Crystal, Space group, Theory, Result
monoclinic Y3Rh7Ge4 (yttrium rhodium germanide), No. 12, r2SCAN meta-GGA, Y 4d partial density of states at the Fermi level per eV per Y atom 0.40; Rh 4d partial density of states at the Fermi level per eV per Rh atom 0.39; Ge 4s partial density of states at the Fermi level per eV per Ge atom 0.030; Ge 4p partial density of states at the Fermi level per eV per Ge atom 0.26
Ta6MoFe, I4/mmm, r2SCAN meta-GGA, Ta 5d partial density of states at the Fermi level per eV per Ta atom 0.58; Mo 4d partial density of states at the Fermi level per eV per Mo atom 0.46; Fe 3d partial density of states at the Fermi level per eV per Fe atom 0.60
tetragonal La2Ni4Si3P, No. 99, r2SCAN meta-GGA, La 5d partial density of states at the Fermi level per eV per La atom 0.60; La 4f partial density of states at the Fermi level per eV per La atom 0.072; Ni 3d partial density of states at the Fermi level per eV per Ni atom 0.68; Si 3p partial density of states at the Fermi level per eV per Si atom 0.37; P 3p partial density of states at the Fermi level per eV per P atom 0.18
Pd4In, C2/m, r2SCAN meta-GGA, Pd 4d partial density of states at the Fermi level per eV per Pd atom 0.32; In 5s partial density of states at the Fermi level per eV per In atom 0.061; In 5p partial density of states at the Fermi level per eV per In atom 0.26
orthorhombic Zr-Ir-In compound Zr5Ir2In4, No. 55, r2SCAN meta-GGA, Zr 4d partial density of states at the Fermi level per eV per Zr atom 0.31; Ir 5d partial density of states at the Fermi level per eV per Ir atom 0.22; In 5s partial density of states at the Fermi level per eV per In atom 0.016; In 5p partial density of states at the Fermi level per eV per In atom 0.11
tetragonal Y4GaS3 (yttrium gallium sulfide), No. 139, r2SCAN meta-GGA, Y 4d partial density of states at the Fermi level per eV per Y atom 0.36; Ga 4s partial density of states at the Fermi level per eV per Ga atom 0.002; Ga 4p partial density of states at the Fermi level per eV per Ga atom 0.19; S 3p partial density of states at the Fermi level per eV per S atom 0.042
tetragonal Ta-Ir-Al compound TaIr4Al5, No. 123, r2SCAN meta-GGA, Ta 5d partial density of states at the Fermi level per eV per Ta atom 0.51; Ir 5d partial density of states at the Fermi level per eV per Ir atom 0.16; Al 3p partial density of states at the Fermi level per eV per Al atom 0.067
Li5Hg4Pb, P4/mmm, r2SCAN meta-GGA, Hg 5d partial density of states at the Fermi level per eV per Hg atom 0.008; Pb 6s partial density of states at the Fermi level per eV per Pb atom 0.085; Pb 6p partial density of states at the Fermi level per eV per Pb atom 0.60
orthorhombic LuNpPO, No. 26, r2SCAN meta-GGA, Lu 5d partial density of states at the Fermi level per eV per Lu atom 0.27; Lu 4f partial density of states at the Fermi level per eV per Lu atom 0.002; Np 6d partial density of states at the Fermi level per eV per Np atom 0.27; Np 5f partial density of states at the Fermi level per eV per Np atom 0.22; P 3p partial density of states at the Fermi level per eV per P atom 0.085; O 2p partial density of states at the Fermi level per eV per O atom 0.038
orthorhombic TiCoAs (titanium cobalt arsenide), No. 62, r2SCAN meta-GGA, Ti 3d partial density of states at the Fermi level per eV per Ti atom 0.21; Co 3d partial density of states at the Fermi level per eV per Co atom 0.31; As 4s partial density of states at the Fermi level per eV per As atom 0.001; As 4p partial density of states at the Fermi level per eV per As atom 0.027
tetragonal La-Zr-In compound LaZrIn6, No. 123, r2SCAN meta-GGA, La 5d partial density of states at the Fermi level per eV per La atom 0.33; La 4f partial density of states at the Fermi level per eV per La atom 0.13; Zr 4d partial density of states at the Fermi level per eV per Zr atom 0.72; In 5s partial density of states at the Fermi level per eV per In atom 0.079; In 5p partial density of states at the Fermi level per eV per In atom 0.19
monoclinic Ba-Pd-Ag compound Ba6PdAg3, No. 14, r2SCAN meta-GGA, Ba 5d partial density of states at the Fermi level per eV per Ba atom 0.71; Pd 4d partial density of states at the Fermi level per eV per Pd atom 0.051; Ag 4d partial density of states at the Fermi level per eV per Ag atom 0.015
rhombohedral Y8Ge3Se3S, No. 166, r2SCAN+rVV10, Y 4d partial density of states at the Fermi level per eV per Y atom 0.53; Ge 4s partial density of states at the Fermi level per eV per Ge atom 0.001; Ge 4p partial density of states at the Fermi level per eV per Ge atom 0.11; Se 4p partial density of states at the Fermi level per eV per Se atom 0.046; S 3p partial density of states at the Fermi level per eV per S atom 0.017
cubic La-Y-Mg-Zn compound LaYMgZn, No. 216, r2SCAN meta-GGA, La 5d partial density of states at the Fermi level per eV per La atom 1.70; La 4f partial density of states at the Fermi level per eV per La atom 0.17; Y 4d partial density of states at the Fermi level per eV per Y atom 1.51; Zn 3d partial density of states at the Fermi level per eV per Zn atom 0.020
La2Pt2Zn, P4/mbm, r2SCAN meta-GGA, La 5d partial density of states at the Fermi level per eV per La atom 0.94; La 4f partial density of states at the Fermi level per eV per La atom 0.10; Pt 5d partial density of states at the Fermi level per eV per Pt atom 0.14; Zn 3d partial density of states at the Fermi level per eV per Zn atom 0.005
tetragonal VNi15Si4 (vanadium nickel silicide), No. 123, r2SCAN meta-GGA, V 3d partial density of states at the Fermi level per eV per V atom 0.84; Ni 3d partial density of states at the Fermi level per eV per Ni atom 0.26; Si 3p partial density of states at the Fermi level per eV per Si atom 0.13